When Ti$_{2}$MoCu (space group P4/mmm, tetragonal) (spin-orbit: if heavy) is calculated with r²SCAN with the coupling to phonons, the Sommerfeld coefficient γ (r2SCAN, SOC-corrected where applicable) is 14.23 mJ/(mol K²). When the (2 0 -1) Ni$_{3}$Rh$_{8}$ surface (space group C2/m, monoclinic) is calculated with r2SCAN, the vacuum work function is 4.47 eV. When Cd$_{2}$SeS (space group Pna2$_{1}$, orthorhombic) is calculated with r²SCAN+rVV10, the ΔE$_{f}$ is -0.75 eV per atom. We ran r²SCAN+rVV10 on NbV2 (space group Fd-3m) and found that its plasma frequency for light polarized along a is 3.27 eV, its ω$_{p}$ (E ∥ b) is 3.27 eV, its plasma energy along the c direction is 3.27 eV and its plasma frequency maximized over polarization directions is 3.27 eV. We ran r2SCAN on KCoAs (space group P4/nmm, tetragonal) and found that its maximum atomic magnetic moment μ$_{max}$ is 0.94 Bohr magnetons, its μ_0M_s is 0.00 T, its modulus of the electron spin polarization P(E$_{F}$) is 0.00 % and its lowest energy among non-FM spin configurations, referenced to FM is -20 meV per magnetic atom. When chalcopyrite InGaSb$_{2}$ is calculated with HSE06, the computed band gap is 0.58 eV. In experiments on Ga0.5In0.5Sb (alloy, F-43m), the band gap is 0.43 eV. When Hg$_{3}$SbO$_{2}$F$_{6}$ (space group R-3m, rhombohedral) is calculated with r²SCAN+rVV10, the G-modulus is 13 GPa and the Young's modulus (Y) is 35 GPa. When CsRb$_{2}$VTe$_{4}$ (space group Cmc2$_{1}$, orthorhombic) is calculated with HSE06, the computed smallest direct band-gap energy E$_{g}$,dir is 1.57 eV. When AgScTe$_{2}$ (space group C2/m, monoclinic) is calculated with r2SCAN, the phononic thermal conductivity κ$_{ph}$ parallel to the crystallographic a axis at 300 K from the BTE at the r2SCAN level is 1.00 W/mK, the lattice contribution to the thermal conductivity along b at 300 K (Boltzmann transport, r2SCAN meta-GGA) is 1.34 W/mK, the lattice thermal conductivity along the c axis at 300 K (BTE, r2SCAN) is 1.10 W/mK, the κ-weighted median phonon MFP (r2SCAN, BTE, 300 K) is 40.9 nm, the isotopically pure average lattice thermal conductivity at 300 K (r2SCAN, BTE) is 1.16 W/mK and the τ$_{4ph}$⁻¹/τ$_{tot}$⁻¹ for heat-carrying modes (r2SCAN-BTE, T = 300 K) is 16.9 %. We ran r2SCAN on ZrRuSi2 (space group Cmcm) and found that its magnetization M is 0.00 μ_B/atom. When the (10-12) Sc$_{8}$Hf$_{3}$TaN$_{12}$ surface (space group P6$_{3}$/mmc, hexagonal) is calculated with r2SCAN, the surface energy γ is 3.14 J/m2. We ran r2SCAN on the (1 0 0) rock-salt indium phosphide surface (space group Fm-3m, cubic) and found that its vacuum work function is 4.71 eV. Measurements on InP (F-43m) find a work function of 4.65 eV ((100) face, cleaned and annealed surface, UV photoemission). When CaTaS$_{3}$ (space group Pnma, orthorhombic) is calculated with r2SCAN, the G-modulus is 41 GPa and the Young's modulus (Y) is 103 GPa. We ran r2SCAN on W$_{23}$Si$_{44}$Bi$_{8}$As$_{2}$ (space group Pmmm, orthorhombic) and found that its theoretical density is 10.03 g cm⁻³, its decomposition energy (negative if stable) is 24 meV atom⁻¹, its cohesive energy (E$_{coh}$) is 5.61 eV per atom and its total DOS at the Fermi energy is 0.16 per eV per atom. When InS$_{9}$ (space group R-3, rhombohedral) is calculated with HSE06, the computed smallest direct band-gap energy E$_{g}$,dir is 1.57 eV, the theoretical density is 2.69 g cm⁻³ and the decomposition energy (negative if stable) is 193 meV atom⁻¹. We ran r²SCAN+rVV10 on Ba$_{4}$SnTeS$_{4}$ (space group P1, triclinic) and found that its magnetization M is 0.00 μ_B/atom. We ran r2SCAN on AlTi$_{3}$N$_{2}$ (space group P6$_{3}$/mmc, hexagonal) and found that its principal plasma energy ratio ħω_p,mid/ħω_p,max is 1, its solar absorptance α$_{s}$ (flat surface) is 41 %, its luminous transmittance in daylight (10 nm film) is 21 %, its negative of the ratio of the real to the imaginary part of the permittivity at 633 nm is 0.09, its power reflection coefficient at 633 nm is 59 % and its reflectance difference between polarizations at 633 nm is 9 points. When HgAs2 (space group P-3m1) is calculated with HSE06, the computed band gap is 0.98 eV. We ran r2SCAN on YAs (yttrium arsenide) (space group P6$_{3}$/mmc, hexagonal) and found that its G-modulus is 55 GPa and its Young's modulus (Y) is 135 GPa. We ran r²SCAN+rVV10 on the (1 0 2) ZnGa$_{2}$SnAs$_{4}$ surface (space group I-42m, tetragonal) and found that its ionisation energy is 5.10 eV. We ran r2SCAN on CaHgTi$_{2}$O$_{6}$ (space group R3, rhombohedral) and found that its magnetization M is 0.00 μ_B/atom. We ran isotropic Eliashberg theory in PBEsol on Ti$_{5}$ON$_{4}$ (space group I4/m, tetragonal) and found that its isotropic Eliashberg T$_{c}$ is 7.5 K. We ran r2SCAN on the (10-10) LiTi$_{3}$S$_{4}$ surface (space group P-3m1, trigonal) and found that its surface energy γ is 0.81 J/m2. We ran r2SCAN on ZrTaSiBO$_{8}$ (space group I-4m2, tetragonal) and found that its compression modulus is 262 GPa.